formula  space group  functional  remark  bulk modulus B [GPa]
MgZrSb  P4/nmm  HSE06 hybrid DFT  -  76
cubic intermetallic NbPt₃  Pm3̄m, cubic  DFT-LDA  -  292
tetragonal intermetallic Ni₂PdIn  P4/mmm, tetragonal  HSE12s  doubtful  102
TiNbRu3Al  Amm2  DFT (PBEsol)  -  240
monoclinic Zn₄SSe₂Te  Cm, monoclinic  Stillinger-Weber (force field)  -  79
CaGeP2O8  C2/m  DFT (PBEsol)  -  86
monoclinic intermetallic TaW₂Mo  C2/m, monoclinic  DFT (PBEsol)  -  285
CuZnIn  F-43m  HSE06 hybrid DFT  -  70
tetragonal intermetallic Ir₄RhAl₅  P4/m, tetragonal  PET-OMAD-S (machine-learned potential)  -  220
trigonal intermetallic BaLaZn₂Ga₂  P3̄m1, trigonal  DFT (PBEsol)  -  48
orthorhombic ZrTi₂SiO₈  Cmmm, orthorhombic  DFT (PBEsol)  -  230
monoclinic Al₂B₂As₃P  Pm, monoclinic  PET-OMat-S (machine-learned potential)  -  93